Relaxed structures from a DFT study of In on Al's site near the interface of amorphous Al2O3 on amorphous InGaZnO4

They can include metastable forms and reference structures, such as a clean host or a free molecule. Learned potentials proposed many of the starting structures, and made any amorphous part.

A periodic cell (Al51Ga20In21O158Zn20), relaxed in HSE06:
270
Lattice="11 0 0 0 11 0 0 0 25.6374" pbc="T T T"
O 7.616 9.46 0.219
Ga 8.322 3.753 0.266
O 0.299 9.998 0.253
In 2.642 3.939 0.554
O 5.75 7.203 0.635
Zn 6.94 0.205 0.695
Zn 3.546 0.56 0.687
O 9.193 5.285 0.996
Ga 5.733 5.325 1.081
In 3.625 7.527 1.052
In 9.453 9.115 1.059
O 5.866 3.207 1.17
O 1.469 7.846 1.171
In 0.12 6.224 1.309
O 3.903 5.4 1.374
O 9.019 2.689 1.618
Zn 10.926 2.965 1.623
O 3.383 9.848 1.604
O 3.114 2.206 1.678
O 0.396 1.03 1.758
Zn 1.498 9.746 1.851
O 0.941 4.459 2.261
O 5.859 0.29 2.362
O 9.673 7.547 2.536
O 8.819 10.587 2.495
Ga 5.84 2.116 2.581
O 6.466 5.579 2.849
Zn 8.509 5.771 2.829
Ga 10.379 0.33 3.098
O 4.346 7.716 3.071
Ga 2.882 2.028 3.471
Zn 8.855 2.881 3.539
O 0.411 9.758 3.508
In 4.303 9.888 3.482
O 1.058 6.726 3.668
O 7.176 2.073 3.853
O 4.634 2.689 3.892
Zn 5.013 4.705 3.955
Ga 1.374 4.877 4.015
Ga 10.751 8.008 3.977
O 2.936 0.353 4.158
O 9.309 4.589 4.24
Zn 2.898 7.131 4.221
In 7.398 10.922 4.159
In 6.058 7.348 4.303
O 1.712 3.012 4.438
O 10.125 1.49 4.502
O 6.043 9.406 4.454
O 3.231 5.211 4.577
Zn 1.627 10.188 5.042
O 7.915 6.961 5.069
O 2.973 8.823 5.119
Ga 5.737 2.433 5.51
O 6.179 4.246 5.519
O 8.779 10.085 5.512
Zn 0.162 2.949 5.696
O 10.659 8.13 5.768
O 0.869 4.922 5.901
In 8.255 5.054 5.939
O 6.599 0.903 5.968
O 5.077 6.853 6.127
In 2.814 4.041 6.38
In 9.786 0.552 6.506
O 4.166 2.338 6.594
In 8.684 8.261 6.619
Zn 0.291 6.547 6.745
O 0.837 10.753 6.731
In 3.876 8.298 6.927
Zn 2.764 0.949 7.108
O 9.761 2.605 7.059
O 1.519 2.546 7.211
O 4.16 10.394 7.296
Zn 5.646 5.402 7.373
O 9.414 6.318 7.388
O 1.748 7.699 7.612
In 6.369 10.835 7.686
O 7.452 4.438 7.766
O 7.075 8.841 7.836
Ga 0.827 9.311 7.907
O 4.003 4.508 8.021
O 8.445 0.433 8.159
In 8.09 2.567 8.507
Ga 4.416 2.724 8.569
O 10.134 9.054 8.624
O 6.087 1.905 8.671
In 0.245 3.02 8.817
Zn 8.559 5.511 9.011
O 4.205 8.329 9.027
O 3.341 1.167 9.113
Ga 3.887 10.221 9.189
O 5.927 6.111 9.272
O 1.976 9.769 9.345
O 10.965 1.098 9.563
O 9.44 3.796 9.644
Zn 2.251 7.598 9.576
In 6.296 8.141 9.645
O 5.692 10.393 9.8
O 1.663 3.902 10.02
In 9.359 10.94 9.996
Zn 1.674 0.516 10.13
Ga 9.981 7.904 10.125
O 8.325 7.055 10.225
Ga 4.689 5.296 10.341
O 4.501 3.439 10.387
O 0.478 6.922 10.382
Zn 6.13 1.251 10.567
O 8.079 1.508 10.594
O 3.211 6.423 10.755
Ga 2.852 3.026 11.205
O 9.73 9.37 11.287
In 1.161 5.314 11.594
O 2.173 1.411 11.717
In 9.193 2.847 11.727
O 3.369 9.358 11.85
O 5.88 8.486 11.949
O 5.433 5.932 12.015
Zn 7.534 6.263 11.963
Ga 4.214 7.517 11.968
O 5.224 1.218 12.243
O 10.96 3.644 12.265
O 8.106 4.509 12.395
Zn 4.98 10.329 12.4
O 2.807 4.263 12.536
O 10.101 1.073 12.786
Ga 0.926 1.252 13.048
Ga 9.77 8.941 13.082
O 8.28 7.753 13.208
Ga 2.272 9.106 13.331
Zn 4.336 4.912 13.418
O 0.521 8.279 13.404
O 3.262 7.349 13.505
O 0.516 5.611 13.604
Ga 5.896 2.038 13.702
O 7.743 2.167 13.776
Ga 6.666 8.429 13.756
O 1.507 10.733 13.919
O 5.848 3.845 14.026
Al 7.737 4.034 14.049
Al 0.063 3.974 14.059
O 6.223 10.174 14.079
O 0.997 2.492 14.346
Al 0.616 6.971 14.613
O 9.461 9.946 14.57
In 9.281 1.085 14.782
O 9.425 3.753 14.824
O 7.465 5.549 15.039
O 3.08 9.214 15.115
O 5.737 7.583 15.216
Al 3.618 7.49 15.319
O 5.295 1.44 15.388
O 4.104 5.685 15.356
O 10.18 7.232 15.579
O 1.945 6.76 15.699
Al 1.908 10.414 15.66
Al 6.173 10.923 15.675
Al 5.813 5.654 15.801
O 3.057 3.399 15.871
O 0.64 4.264 16.014
Al 8.625 6.486 16.043
Al 9.805 8.966 16.002
Al 1.405 2.509 16.089
Al 2.403 5.043 16.073
O 7.811 0.324 16.223
O 2.226 0.969 16.324
Al 4.575 2.741 16.438
O 8.179 8.242 16.355
O 0.42 9.648 16.39
O 10.53 1.88 16.5
Al 9.835 3.592 16.644
O 5.737 4.078 16.78
O 5.523 9.733 16.796
Al 6.502 8.197 16.918
O 8.093 2.816 17.245
O 8.957 5.148 17.176
O 6.661 6.362 17.343
O 3.926 7.652 17.274
Al 7.29 4.33 17.59
O 2.686 10.11 17.714
Al 7.885 1.162 17.779
O 2.37 5.249 17.838
Al 4.173 9.295 17.833
O 4.261 1.892 17.941
O 1.532 2.576 18.04
Al 0.936 9.551 18.104
Al 2.597 1.016 18.155
Al 2.712 6.878 18.331
O 10.36 3.581 18.497
O 1.282 7.866 18.535
Al 10.882 1.799 18.59
O 6.476 0.532 18.653
O 6.741 8.463 18.702
O 10.18 9.114 18.65
O 0.849 0.205 18.81
O 9.312 0.853 18.764
Al 1.194 4.256 18.757
Al 7.209 6.752 19.122
O 7.442 4.719 19.308
Al 9.418 4.992 19.302
O 8.968 6.78 19.251
Al 10.659 7.463 19.362
Al 5.076 1.476 19.479
O 0.195 5.656 19.492
O 4.554 9.329 19.609
Al 9.483 10.36 19.689
Al 6.383 9.942 19.784
O 3.295 0.835 19.91
O 3.529 6.725 19.886
O 2.193 4.095 20.253
O 0.498 1.955 20.395
O 5.984 6.375 20.356
O 5.923 2.78 20.468
O 7.987 10.184 20.506
Al 0.991 0.232 20.698
Al 4.875 7.758 20.714
Al 6.101 4.61 20.792
O 2.019 9.731 20.822
O 5.534 0.31 20.873
O 9.497 4.702 21.044
Al 2.994 5.477 21.013
Al 3.729 10.388 20.97
O 10.969 7.635 21.078
O 10.429 10.491 21.116
Al 1.459 2.97 21.406
O 6.236 8.764 21.424
Al 0.025 5.79 21.589
O 4.405 4.619 21.694
Al 6.516 1.584 21.801
Al 1.59 8.202 21.776
O 1.823 6.366 21.964
O 3.66 8.304 21.971
Al 7.609 9.606 22.133
O 8.198 2.172 22.166
Al 8.644 3.921 22.311
O 0.568 4.113 22.316
O 7.089 4.772 22.338
O 1.052 0.515 22.505
O 2.76 2.466 22.535
O 3.865 10.909 22.776
Al 10.638 10.307 22.883
O 6.976 0.072 23.013
Al 4.19 3.394 22.952
O 9.088 9.128 23.005
O 5.608 2.349 23.147
O 10.101 6.062 23.165
Al 2.5 0.876 23.317
O 0.791 8.926 23.307
O 5.082 6.493 23.621
Al 4.175 7.947 23.609
Al 6.616 5.771 23.729
Al 8.638 1.644 23.844
Al 9.4 7.526 23.775
Al 5.348 10.82 23.753
O 9.138 3.497 24.055
O 10.025 0.582 24.175
In 0.078 4.396 24.237
O 7.673 7.162 24.151
O 5.411 9.123 24.236
O 4.122 3.497 24.715
O 2.872 8.102 24.758
O 2.146 0.621 24.976
Al 1.088 8.468 25.044
Al 5.712 2.584 25.051
O 5.188 0.781 25.243
O 7.488 1.902 25.181
O 6.756 4.668 25.155
Al 6.616 8.207 25.161
O 10.33 7.729 25.283
O 0.604 2.707 25.41
O 1.359 5.42 25.401
Al 0.45 0.854 25.518

A periodic cell (Al51Ga20In21O158Zn20), relaxed in HSE06:
270
Lattice="11 0 0 0 11 0 0 0 25.6374" pbc="T T T"
Ga 8.395 3.713 0.13
O 7.621 9.444 0.228
O 0.324 10.016 0.259
O 9.698 5.043 0.39
In 2.68 3.916 0.521
O 5.763 7.189 0.642
Zn 6.945 0.193 0.678
Zn 3.554 0.554 0.668
In 3.635 7.474 1.04
In 9.474 9.121 1.04
O 5.857 3.192 1.147
Ga 5.781 5.303 1.086
O 1.49 7.862 1.176
In 0.216 6.197 1.276
O 3.955 5.362 1.423
Zn 10.868 3.032 1.536
O 8.947 2.795 1.641
O 3.403 9.855 1.598
O 0.354 1.074 1.738
O 3.126 2.192 1.666
Zn 1.522 9.766 1.84
O 0.954 4.444 2.278
O 5.893 0.29 2.37
O 9.667 7.462 2.523
O 8.836 10.558 2.504
Ga 5.868 2.121 2.568
O 6.513 5.591 2.864
Ga 10.38 0.353 3.083
O 4.34 7.723 3.071
Zn 8.447 6.033 3.259
Ga 2.89 2.033 3.455
Zn 8.838 2.933 3.543
O 0.413 9.759 3.49
In 4.311 9.902 3.465
O 1.079 6.722 3.651
O 7.18 2.081 3.869
O 4.648 2.692 3.88
Zn 5.023 4.701 3.931
Ga 10.788 8.007 3.941
Ga 1.398 4.869 4.011
O 2.937 0.357 4.147
Zn 2.897 7.137 4.22
In 7.401 10.922 4.154
O 9.32 4.604 4.314
In 5.987 7.362 4.358
O 10.119 1.499 4.501
O 1.746 3.009 4.462
O 6.033 9.414 4.472
O 3.25 5.22 4.583
Zn 1.628 10.201 5.033
O 7.879 6.92 5.061
O 2.963 8.825 5.122
Ga 5.739 2.43 5.503
O 6.184 4.247 5.534
O 8.769 10.079 5.521
Zn 0.156 2.951 5.685
O 10.623 8.085 5.728
O 0.877 4.921 5.896
O 6.6 0.899 5.969
In 8.254 4.987 6.029
O 5.054 6.862 6.173
In 2.815 4.022 6.369
In 9.768 0.567 6.498
O 4.169 2.328 6.593
In 8.688 8.259 6.627
Zn 0.28 6.537 6.736
O 0.813 10.742 6.719
In 3.831 8.303 6.944
O 9.725 2.635 7.044
Zn 2.761 0.95 7.109
O 1.502 2.534 7.208
O 4.143 10.395 7.302
Zn 5.621 5.403 7.401
O 9.392 6.304 7.398
O 1.72 7.704 7.614
In 6.362 10.825 7.678
O 7.413 4.426 7.834
O 7.065 8.827 7.826
Ga 0.811 9.321 7.916
O 3.985 4.494 8.022
O 8.442 0.428 8.163
In 8.082 2.551 8.537
Ga 4.414 2.719 8.572
O 10.115 9.037 8.614
O 6.077 1.887 8.677
In 0.241 3.024 8.817
O 4.181 8.333 9.037
O 3.335 1.166 9.119
Zn 8.552 5.503 9.051
Ga 3.877 10.225 9.199
O 5.902 6.121 9.287
O 1.958 9.772 9.35
O 10.956 1.092 9.538
Zn 2.237 7.601 9.586
In 6.281 8.145 9.648
O 9.441 3.789 9.653
O 5.693 10.381 9.791
O 1.66 3.898 10.021
In 9.355 10.939 10.004
Zn 1.661 0.522 10.13
Ga 9.972 7.901 10.13
O 8.314 7.059 10.231
O 4.5 3.436 10.389
Ga 4.68 5.293 10.363
O 0.467 6.916 10.379
Zn 6.122 1.235 10.57
O 8.074 1.506 10.6
O 3.2 6.423 10.764
Ga 2.85 3.023 11.206
O 9.735 9.37 11.288
In 1.161 5.314 11.597
O 2.169 1.408 11.715
In 9.187 2.841 11.747
O 3.367 9.359 11.849
O 5.426 5.932 12.028
Zn 7.524 6.269 11.976
Ga 4.211 7.516 11.975
O 5.878 8.485 11.954
O 5.223 1.211 12.244
O 10.956 3.648 12.266
O 8.102 4.514 12.392
Zn 4.972 10.325 12.423
O 2.811 4.261 12.533
O 10.106 1.064 12.779
Ga 0.928 1.248 13.052
Ga 9.774 8.943 13.088
O 8.281 7.758 13.206
Ga 2.271 9.105 13.333
Zn 4.334 4.904 13.431
O 0.522 8.278 13.404
O 3.256 7.349 13.508
O 0.521 5.614 13.604
Ga 5.908 2.033 13.698
O 7.757 2.168 13.762
Ga 6.669 8.431 13.762
O 1.512 10.732 13.921
O 5.855 3.838 14.022
Al 7.739 4.04 14.049
Al 0.066 3.979 14.061
O 6.227 10.177 14.081
O 1 2.496 14.339
Al 0.619 6.973 14.618
O 9.466 9.945 14.576
In 9.29 1.083 14.785
O 9.426 3.761 14.821
O 7.467 5.557 15.033
O 3.09 9.216 15.111
O 5.738 7.585 15.216
Al 3.621 7.491 15.321
O 5.303 1.441 15.381
O 4.11 5.686 15.354
O 10.183 7.234 15.584
O 1.949 6.76 15.702
Al 1.919 10.415 15.664
Al 6.177 10.925 15.68
Al 5.819 5.66 15.805
O 3.061 3.401 15.858
O 0.644 4.266 16.009
Al 8.626 6.487 16.046
Al 9.811 8.968 16.015
Al 1.405 2.511 16.084
Al 2.407 5.042 16.074
O 7.817 0.324 16.221
O 2.23 0.974 16.316
Al 4.581 2.745 16.426
O 8.18 8.245 16.351
O 0.43 9.651 16.385
O 10.532 1.881 16.483
Al 9.837 3.589 16.643
O 5.743 4.08 16.774
O 5.526 9.733 16.795
Al 6.505 8.198 16.919
O 8.096 2.815 17.239
O 8.959 5.146 17.174
O 6.668 6.363 17.341
O 3.933 7.65 17.27
Al 7.294 4.326 17.592
O 2.693 10.115 17.699
Al 7.894 1.161 17.778
O 2.39 5.241 17.838
Al 4.175 9.294 17.831
O 4.265 1.893 17.924
O 1.536 2.578 18.037
Al 2.602 1.021 18.146
Al 0.946 9.556 18.101
Al 2.721 6.874 18.331
O 10.362 3.574 18.489
O 1.301 7.875 18.528
O 6.481 0.531 18.645
Al 10.89 1.804 18.608
O 10.187 9.113 18.629
O 6.745 8.46 18.699
O 0.86 0.21 18.81
O 9.323 0.851 18.758
Al 1.201 4.257 18.759
Al 7.218 6.751 19.124
O 8.974 6.785 19.248
O 7.448 4.719 19.307
Al 9.435 4.999 19.289
Al 10.674 7.46 19.35
O 0.2 5.665 19.443
Al 5.074 1.474 19.459
O 4.559 9.323 19.603
Al 9.496 10.355 19.68
Al 6.39 9.936 19.777
O 3.31 0.832 19.892
O 3.54 6.718 19.883
O 2.168 4.103 20.275
O 0.503 1.965 20.406
O 5.906 2.781 20.443
O 5.995 6.375 20.358
O 7.998 10.171 20.491
Al 1.004 0.24 20.698
Al 4.882 7.755 20.711
Al 6.105 4.609 20.787
O 2.035 9.737 20.818
O 5.54 0.302 20.86
O 9.533 4.685 21.024
Al 2.999 5.476 21.017
Al 3.739 10.391 20.959
O 10.995 7.637 21.059
O 10.444 10.486 21.104
O 6.242 8.766 21.419
Al 1.427 2.993 21.452
Al 0.04 5.791 21.616
O 4.415 4.62 21.689
Al 6.508 1.578 21.759
Al 1.605 8.203 21.768
O 1.838 6.374 21.964
O 3.673 8.293 21.971
O 8.194 2.112 22.06
Al 7.626 9.597 22.12
Al 8.66 3.853 22.245
O 7.111 4.744 22.323
O 0.57 4.137 22.389
O 1.061 0.517 22.5
O 2.771 2.465 22.528
O 3.879 10.908 22.765
Al 4.206 3.384 22.938
Al 10.652 10.302 22.873
O 7.004 0.065 23.013
O 9.102 9.128 22.99
O 5.622 2.325 23.126
O 10.106 6.107 23.138
Al 2.512 0.876 23.307
O 0.814 8.933 23.3
O 5.122 6.485 23.627
Al 4.194 7.929 23.605
Al 6.66 5.761 23.717
Al 5.364 10.808 23.735
Al 8.612 1.577 23.762
Al 9.412 7.541 23.778
O 9.135 3.384 23.933
O 10.021 0.551 24.154
O 7.691 7.168 24.152
O 5.426 9.114 24.227
In 0.011 4.484 24.326
O 4.171 3.49 24.698
O 2.897 8.105 24.762
O 2.159 0.61 24.963
Al 5.727 2.548 25.038
Al 1.113 8.488 25.037
O 5.203 0.759 25.234
O 7.505 1.876 25.152
O 6.835 4.695 25.174
Al 6.62 8.194 25.158
O 10.352 7.764 25.28
O 0.631 2.706 25.38
O 1.512 5.437 25.375
Al 0.46 0.876 25.498

A periodic cell (Al51Ga20In21O158Zn20, charge -1, net moment 1 μB), relaxed in HSE06:
270
Lattice="11 0 0 0 11 0 0 0 25.6374" pbc="T T T"
O 7.623 9.467 0.2
O 0.306 10.002 0.234
Ga 8.319 3.766 0.267
In 2.638 3.943 0.555
O 5.745 7.202 0.612
Zn 6.969 0.216 0.714
Zn 3.554 0.562 0.693
O 9.199 5.294 0.981
In 3.623 7.536 1.05
Ga 5.73 5.324 1.076
In 9.459 9.12 1.054
O 5.864 3.209 1.159
O 1.468 7.853 1.159
In 0.126 6.228 1.319
O 3.901 5.409 1.354
O 9.016 2.695 1.606
Zn 10.924 2.964 1.624
O 3.383 9.844 1.591
O 0.392 1.028 1.748
O 3.114 2.21 1.673
Zn 1.496 9.752 1.849
O 0.957 4.454 2.244
O 5.849 0.299 2.348
O 9.671 7.554 2.526
O 8.808 10.607 2.461
Ga 5.833 2.124 2.577
O 6.467 5.573 2.832
Zn 8.507 5.784 2.83
Ga 10.37 0.332 3.092
O 4.34 7.715 3.064
Ga 2.876 2.034 3.469
Zn 8.856 2.885 3.536
O 0.403 9.76 3.497
In 4.295 9.887 3.479
O 1.05 6.725 3.641
O 7.173 2.08 3.841
O 4.627 2.696 3.887
Zn 5.015 4.714 3.96
Ga 1.37 4.877 4.009
Ga 10.745 8.008 3.975
O 2.924 0.352 4.138
O 9.324 4.595 4.223
Zn 2.892 7.133 4.219
In 7.392 10.93 4.154
In 6.058 7.35 4.305
O 1.7 3.014 4.428
O 6.041 9.407 4.438
O 10.119 1.5 4.486
O 3.227 5.216 4.571
O 7.925 6.956 5.047
Zn 1.619 10.19 5.042
O 2.969 8.826 5.113
Ga 5.727 2.441 5.511
O 6.181 4.249 5.514
O 8.785 10.086 5.485
Zn 0.156 2.962 5.695
O 10.667 8.135 5.766
O 0.869 4.936 5.894
In 8.27 5.05 5.934
O 6.577 0.901 5.953
O 5.075 6.855 6.127
In 2.811 4.063 6.391
In 9.784 0.558 6.492
O 4.155 2.352 6.594
In 8.677 8.265 6.601
O 0.845 10.764 6.738
Zn 0.29 6.553 6.756
In 3.87 8.3 6.93
Zn 2.748 0.956 7.107
O 9.753 2.622 7.051
O 1.514 2.565 7.211
O 4.153 10.4 7.303
Zn 5.655 5.409 7.371
O 9.413 6.327 7.388
O 1.746 7.702 7.622
In 6.356 10.843 7.683
O 7.447 4.446 7.763
O 7.068 8.852 7.826
Ga 0.826 9.317 7.911
O 4.008 4.518 8.038
O 8.434 0.444 8.142
In 8.084 2.574 8.499
Ga 4.408 2.726 8.569
O 10.134 9.064 8.642
O 6.077 1.905 8.668
In 0.237 3.034 8.813
Zn 8.554 5.521 9.006
O 4.2 8.332 9.036
O 3.325 1.181 9.115
Ga 3.877 10.227 9.195
O 5.935 6.116 9.277
O 1.97 9.777 9.358
O 10.94 1.13 9.606
O 9.431 3.807 9.649
Zn 2.253 7.603 9.585
In 6.301 8.15 9.638
O 5.671 10.402 9.828
O 1.664 3.899 10.029
In 9.343 10.923 9.973
Zn 1.655 0.529 10.125
Ga 9.986 7.905 10.137
O 8.33 7.053 10.24
Ga 4.689 5.295 10.327
O 4.506 3.435 10.396
O 0.487 6.928 10.404
Zn 6.126 1.265 10.57
O 8.074 1.506 10.597
O 3.212 6.417 10.763
Ga 2.855 3.02 11.206
O 9.742 9.371 11.304
In 1.171 5.314 11.598
O 2.175 1.405 11.725
In 9.205 2.849 11.7
O 3.37 9.347 11.859
O 5.435 5.925 12.015
Zn 7.535 6.249 11.955
Ga 4.217 7.511 11.971
O 5.88 8.482 11.973
O 5.223 1.219 12.255
O 10.963 3.647 12.27
O 8.109 4.496 12.407
Zn 4.997 10.325 12.37
O 2.806 4.247 12.549
O 10.1 1.086 12.811
Ga 0.927 1.253 13.051
Ga 9.77 8.93 13.088
O 8.285 7.736 13.229
Ga 2.275 9.102 13.334
Zn 4.342 4.906 13.406
O 0.526 8.276 13.426
O 3.265 7.34 13.514
O 0.532 5.604 13.621
Ga 5.891 2.034 13.715
O 7.734 2.161 13.815
Ga 6.667 8.424 13.758
O 1.508 10.731 13.924
O 5.846 3.845 14.046
Al 0.065 3.968 14.057
Al 7.744 4.02 14.058
O 6.236 10.171 14.088
O 1.001 2.491 14.356
Al 0.625 6.966 14.625
O 9.463 9.937 14.578
In 9.282 1.076 14.787
O 9.434 3.755 14.835
O 7.471 5.532 15.056
O 3.079 9.207 15.126
O 5.739 7.571 15.224
Al 3.622 7.482 15.321
O 5.294 1.432 15.403
O 4.103 5.676 15.364
O 10.189 7.223 15.595
O 1.95 6.756 15.717
Al 1.905 10.409 15.659
Al 6.181 10.917 15.679
Al 5.813 5.636 15.798
O 3.059 3.39 15.881
O 0.646 4.258 16.037
Al 8.632 6.477 16.046
Al 9.807 8.958 16.007
Al 1.407 2.503 16.096
Al 2.41 5.035 16.078
O 7.818 0.315 16.236
O 2.225 0.96 16.332
Al 4.577 2.732 16.447
O 8.183 8.23 16.364
O 0.422 9.644 16.396
O 10.534 1.875 16.513
Al 9.843 3.589 16.649
O 5.734 4.068 16.792
O 5.528 9.727 16.798
Al 6.501 8.185 16.916
O 8.095 2.816 17.25
O 8.965 5.146 17.189
O 6.66 6.349 17.349
O 3.933 7.647 17.279
Al 7.29 4.33 17.592
O 2.689 10.105 17.726
Al 7.886 1.161 17.784
O 2.383 5.242 17.845
Al 4.176 9.291 17.832
O 4.258 1.883 17.95
O 1.536 2.569 18.048
Al 0.94 9.548 18.109
Al 2.596 1.008 18.161
Al 2.715 6.875 18.328
O 10.362 3.574 18.503
O 1.284 7.861 18.535
Al 10.882 1.795 18.59
O 6.476 0.528 18.654
O 6.741 8.456 18.7
O 10.182 9.111 18.652
O 0.848 0.202 18.811
O 9.312 0.851 18.77
Al 1.194 4.253 18.752
Al 7.208 6.747 19.122
O 7.443 4.713 19.311
Al 9.419 4.99 19.297
O 8.966 6.779 19.256
Al 10.659 7.458 19.358
Al 5.074 1.467 19.484
O 0.193 5.656 19.48
O 4.557 9.324 19.607
Al 9.486 10.357 19.691
Al 6.384 9.936 19.782
O 3.29 0.826 19.919
O 3.529 6.724 19.887
O 2.186 4.095 20.254
O 0.497 1.953 20.398
O 5.982 6.368 20.352
O 5.924 2.772 20.465
O 7.989 10.18 20.504
Al 0.997 0.232 20.698
Al 4.878 7.753 20.712
Al 6.101 4.604 20.788
O 2.014 9.723 20.813
O 5.534 0.302 20.872
O 9.503 4.697 21.039
Al 2.993 5.474 21.01
Al 3.727 10.372 20.976
O 10.968 7.63 21.074
O 10.431 10.492 21.116
Al 1.455 2.97 21.408
O 6.242 8.755 21.417
Al 0.023 5.788 21.59
O 4.404 4.611 21.682
Al 6.518 1.576 21.802
Al 1.584 8.201 21.773
O 1.826 6.369 21.961
O 3.666 8.32 21.963
Al 7.609 9.604 22.131
O 8.199 2.17 22.161
Al 8.644 3.92 22.306
O 0.57 4.117 22.321
O 7.089 4.771 22.33
O 1.06 0.511 22.503
O 2.761 2.466 22.529
O 3.867 10.91 22.776
Al 4.191 3.392 22.95
Al 10.64 10.309 22.884
O 6.97 0.069 23.004
O 9.089 9.129 22.999
O 5.608 2.348 23.14
O 10.093 6.064 23.156
Al 2.505 0.879 23.318
O 0.791 8.926 23.298
O 5.078 6.49 23.583
Al 4.176 7.947 23.602
Al 6.612 5.774 23.721
Al 8.645 1.654 23.843
Al 9.398 7.529 23.772
Al 5.349 10.819 23.756
O 9.136 3.501 24.045
O 7.668 7.166 24.137
O 10.027 0.587 24.164
In 0.072 4.404 24.244
O 5.414 9.12 24.225
O 4.12 3.498 24.708
O 2.872 8.101 24.743
O 2.153 0.631 24.975
Al 5.71 2.581 25.049
Al 1.088 8.468 25.039
O 6.755 4.672 25.143
O 5.188 0.783 25.238
O 7.489 1.902 25.171
Al 6.621 8.214 25.157
O 10.33 7.735 25.271
O 0.599 2.709 25.402
O 1.359 5.43 25.393
Al 0.455 0.857 25.517
